First-principles data

Within LDA, MnSnSe<sub>4</sub> (space group #10) (ferromagnetic alignment) is found to have a density of states within about 0.4 eV of the Fermi level of 0.496 states/eV per atom, a spin polarisation near the Fermi level of -22.36 % and a largest spin moment on one atom of 2.421 μB.
Within HSE06, In4CuO7 (space group C2/m) is found to have a density of states within about 0.4 eV of the Fermi level of 0.066 states/eV per atom.
Cu<sub>2</sub>CrSiSe<sub>4</sub> (space group #31) (+2.4% equibiaxial strain in (100)) was studied in r²SCAN, where its density of states within about 0.4 eV of the Fermi level equals 0.338 states/eV per atom, its spin polarisation near the Fermi level equals 95.08 %, its largest spin moment on one atom equals 3.867 μB, its energy relative to the unstrained cell equals 6.806 meV/atom and its mean in-plane stress, positive in tension equals 1.923 GPa.
Within HSE06, ScTiPbN (space group P-3m1) (P-3m1 order with 0% unlike pairs) is found to have a density of states within about 0.4 eV of the Fermi level of 0.367 states/eV per atom.
Nb6MoMn (space group Fmmm) was studied in r²SCAN, where its density of states within about 0.4 eV of the Fermi level equals 0.854 states/eV per atom.
Cu<sub>2</sub>SnTe<sub>3</sub> (space group #9) (uniaxial strain ε = -3% along [001]) was studied in N12, where its density of states within about 0.4 eV of the Fermi level equals 0.240 states/eV per atom.
CdGd<sub>3</sub>O (space group #166) (uniaxial strain ε = -1% along [0001]) was studied in GGA-PBEsol (remark: doubtful: the average over energy may be far from the value at the Fermi level itself, and can even change the other way), where its density of states within about 0.4 eV of the Fermi level equals 1.122 states/eV per atom.
TiWSi<sub>4</sub> (space group #129) was studied in r²SCAN, where its density of states within about 0.4 eV of the Fermi level equals 0.346 states/eV per atom.